Calculated properties

Formula, Space group, System, Theory, Remark, Result
SnHgZn2Te2Se2, P1, -, HSE06 hybrid DFT, -, mass density 6.051 g cm⁻³; average nearest-neighbor distance 2.601 Å; lattice parameter a 5.806 Å; b-axis length 6.474 Å; unit-cell edge length c 7.312 Å; ⟨d⟩ from the Sn site to its 4 NNs 2.948 Å
LaYSi2O7, #15, C2 atomic arrangement with 33% mixed pairs, GGA-PBEsol, doubtful, directionally averaged hole effective mass (harmonic mean) 2.014 m₀